| compound | symmetry | functional | result |
|---|---|---|---|
| Al1 Rh1 Y4 Zn2 | R-3m, no. 166 | r2SCAN | interband part of Im ε(ω) at a photon energy of 3 eV 15; interband part of Im ε(ω) at a photon energy of 5 eV 6.4 |
| Sc1 Si1 V1 | P4/nmm, no. 129 | r2SCAN | Sc 3d partial density of states at the Fermi level per eV per Sc atom 0.59; V 3d partial density of states at the Fermi level per eV per V atom 0.72; Si 3p partial density of states at the Fermi level per eV per Si atom 0.090 |